Computed values

formula & system & theory & remark & result \\
\hline
zinc-blende gallium(III) arsenide & antisite gallium on the arsenic sublattice complexed with zinc on the gallium site, charge -1, atom: Ga with 3 Ga at 2.38 Å and 1 Zn at 3.07 Å, part of the defect & r2SCAN & - & ground-state Bader charge of Ga 0.05 e; Bader charge difference Δq of Ga (defective minus pristine crystal) -0.62 e \\
clean (110)-oriented In$_{0.5}$Ga$_{0.5}$As surface & surface Ga atom (bonded to 3 As, and to P of the adsorbate; 0.6 Å below the adsorbate-free surface's top heavy atom) beside intact adsorbed PH3, coverage 0.69 per nm² & r2SCAN on r2SCAN+rVV10 geometries & the alloy is an ordered stand-in & ground-state Bader charge of Ga 0.69 e; atoms-in-molecules (AIM) charge on Ga with the core vacancy present and its charge counted 0.62 e \\